Calculated properties

1. tetragonal Mo4Sc3(0 0 1) slab (I4/mmm), 12.6 Å thick: HISS density of states within about 0.2 eV of the Fermi level 0.620 states/eV per atom
2. tetragonal Al2NiNb(1 0 0) slab (I-4m2), 7.5 Å thick: DFT (LDA) density of states within about 0.2 eV of the Fermi level 0.894 states/eV per atom
3. rhombohedral Al4Pt2Co(0001) slab (R-3m), 13.5 Å thick: HSEsol+SOC (remark: doubtful: the average over energy may be far from the value at the Fermi level itself, and can even change the other way) density of states within about 0.2 eV of the Fermi level 0.129 states/eV per atom
4. ScPd2AgGa2 (P-3m1), (10-10) surface, 7.6 Å film: DFT (LDA) density of states within about 0.2 eV of the Fermi level 0.612 states/eV per atom
5. HfTi4C2N3 (C2/m), (001) surface, 9.7 Å film: DFT-PBEsol density of states within about 0.2 eV of the Fermi level 0.381 states/eV per atom
6. cubic Se (Pm-3m): DFT-r2SCAN density of states within about 0.2 eV of the Fermi level 0.478 states/eV per atom, mean Fermi velocity 16.35 10⁵ m/s
7. orthorhombic AgPd2Ca2 (Immm): DFT (LDA) density of states within about 0.2 eV of the Fermi level 0.333 states/eV per atom
8. trigonal SnGeTe3 (P-31m), sheet, number of layers: 2: DFT-HSE06 density of states within about 0.2 eV of the Fermi level 0.368 states/eV per atom
9. Sc2Zr3Ni2 (C2/m), (110) surface, 9.3 Å film: HISS density of states within about 0.2 eV of the Fermi level 0.732 states/eV per atom
10. tetragonal Ag3Ba2Se2S2(1 0 0) slab (I4/mmm), 7.1 Å thick: DFT-HSE06 (remark: doubtful) density of states within about 0.2 eV of the Fermi level 0.162 states/eV per atom
11. tetragonal In2AgAu6(1 0 0) slab (P4_2/mnm), 8.9 Å thick: DFT-PBEsol density of states within about 0.2 eV of the Fermi level 0.350 states/eV per atom
12. cubic RhRuZrHf(1 1 0) slab (F-43m), 6.9 Å thick: HISS+SOC (remark: doubtful) density of states within about 0.2 eV of the Fermi level 0.431 states/eV per atom
13. tetragonal ZnZr2Mg2(1 0 1) slab (I4/mmm), 9.3 Å thick: DFT-HSE06 density of states within about 0.2 eV of the Fermi level 0.658 states/eV per atom
14. PdPtGe (P4/nmm), (100) surface, 9.6 Å film: DFT-PBEsol (remark: doubtful) density of states within about 0.2 eV of the Fermi level 0.385 states/eV per atom
15. tetragonal GaMn2Ge(1 1 0) slab (I4mm), 3.8 Å thick: DFT-PBEsol (remark: doubtful) density of states within about 0.2 eV of the Fermi level 0.918 states/eV per atom, spin polarisation near the Fermi level 17.21 %, largest spin moment on one atom 2.359 μB
16. tetragonal PtCuSrGe2(1 0 0) slab (I-4m2), 10.7 Å thick: r²SCAN+SOC (remark: doubtful) density of states within about 0.2 eV of the Fermi level 0.455 states/eV per atom
17. V5Cu (Cmmm), (010) surface, 18.0 Å film: DFT-PBEsol density of states within about 0.2 eV of the Fermi level 1.407 states/eV per atom
18. tetragonal Sn2InMg7(1 0 0) slab (I4/mmm), 4.8 Å thick: DFT-HSE06 density of states within about 0.2 eV of the Fermi level 0.450 states/eV per atom
19. cubic Ti3Te(1 1 1) slab (Pm-3m), 9.4 Å thick: DFT (LDA) density of states within about 0.2 eV of the Fermi level 1.228 states/eV per atom
20. tetragonal GaCoRuV(1 1 0) slab (P4mm), 4.2 Å thick: DFT-PBEsol density of states within about 0.2 eV of the Fermi level 0.979 states/eV per atom, largest spin moment on one atom 0.000 μB
21. tetragonal CoIr3 (I4/mmm): DFT-r2SCAN density of states within about 0.2 eV of the Fermi level 0.746 states/eV per atom, mean Fermi velocity 4.828 10⁵ m/s, spin polarisation near the Fermi level -16.43 %, largest spin moment on one atom 2.065 μB
22. tetragonal ZnAgMg2Ba(1 0 0) slab (I4mm), 6.8 Å thick: DFT-HSE06 (remark: doubtful) density of states within about 0.2 eV of the Fermi level 0.664 states/eV per atom
23. orthorhombic Ti5C4O (Immm): DFT-PBEsol density of states within about 0.2 eV of the Fermi level 0.265 states/eV per atom, shear modulus (Hill average) 189.5 GPa, Young's modulus (Hill average) 457.2 GPa, Poisson's ratio (Hill average) 0.206, longitudinal speed of sound in a polycrystal 9.997 km/s, transverse speed of sound in a polycrystal 6.082 km/s
24. trigonal SnNbHfS6 (P312): MS0 density of states within about 0.2 eV of the Fermi level 0.231 states/eV per atom
25. tetragonal Ni2Fe(1 1 0) slab (I4/mmm), 5.2 Å thick: DFT-PBEsol density of states within about 0.2 eV of the Fermi level 1.206 states/eV per atom, spin polarisation near the Fermi level -65.06 %, largest spin moment on one atom 2.956 μB
26. cubic HgCe(1 1 0) slab (Pm-3m), 8.0 Å thick: r²SCAN+SOC density of states within about 0.2 eV of the Fermi level 1.312 states/eV per atom, largest spin moment on one atom 1.248 μB, largest orbital moment on one atom, in size 0.239 μB
27. VSmO4, (101) film, roughly 9 angstroms thick: DFT-PBEsol density of states within about 0.2 eV of the Fermi level 1.151 states/eV per atom, spin polarisation near the Fermi level 100 %, largest spin moment on one atom 4.929 μB
28. orthorhombic Ti2ScN3(0 1 0) slab (Immm), 6.4 Å thick: DFT-PBEsol density of states within about 0.2 eV of the Fermi level 0.373 states/eV per atom
29. monoclinic V2TaHfS8 (P2/m), sheet, thickness 1 layer: r²SCAN+D3(BJ) density of states within about 0.2 eV of the Fermi level 0.348 states/eV per atom, spin polarisation near the Fermi level 83.89 %, largest spin moment on one atom 1.432 μB
30. hexagonal CuSmSi(11-20) slab (P6_3/mmc), 4.1 Å thick: DFT-PBEsol density of states within about 0.2 eV of the Fermi level 3.793 states/eV per atom, spin polarisation near the Fermi level 69.80 %, largest spin moment on one atom 5.431 μB
31. orthorhombic Ga2Mg4Sr(1 0 0) slab (Cmmm), 4.5 Å thick: DFT-r2SCAN (remark: doubtful) density of states within about 0.2 eV of the Fermi level 0.598 states/eV per atom
32. PrRh2Si2 (I4/mmm), (100) surface, 6.1 Å film: PBEsol+U density of states within about 0.2 eV of the Fermi level 0.659 states/eV per atom, spin polarisation near the Fermi level 7.23 %, largest spin moment on one atom 1.963 μB